Computed values

With rev-vdW-DF2, we obtain for Pb adatom on a free-standing 1H-NbS2 monolayer with a V_S2 column vacancy (top and bottom S of the same column missing) (adsorbed state, relaxed) a Bader charge of Pb of 0.62 e, a Hirshfeld atomic spin moment, Pb of 0.00 μB, a M_tot of 0.0 μB, a minimum Pb–S distance of 2.92 Å and a minimum Pb–Nb distance of 3.11 Å.

Calculations on single Pb atom on freestanding 1H-phase WSe2 monolayer with both Se atoms removed from each of two neighbouring columns (adsorbed state, relaxed) with r2SCAN+rVV10 yield a Bader charge of Pb of 0.49 e, a Hirshfeld atomic spin moment, Pb of 0.00 μB, a M_tot of 0.0 μB and a minimum Pb–W distance of 2.91 Å.